Computed values

At the HISS level, Co$_2$HfSi$_2$ [I4/mmm, #139] (-1% biaxial strain in the (110) plane) (remark: without LO-TO splitting) shows a highest optical phonon frequency at Γ of 562 1/cm.
According to r2SCAN+SOC, Y$_2$BiO$_2$ [I4/mmm, #139] (+2.4% biaxial strain in the (100) plane) has a density of electronic states g(E) within roughly 0.2 eV on either side of the Fermi level of 0.126 states/eV per atom and a mean in-plane stress (negative in compression) of 2.362 GPa.
At the PBEsol level, cubic perovskite CsCaCl3 [Pm-3m] shows an E$_{form}$ of -2.34 eV/atom.
At the vdW-DF2 level, Zr$_2$CB [P4mm, #99] shows a computed energy band gap of 0.00 eV.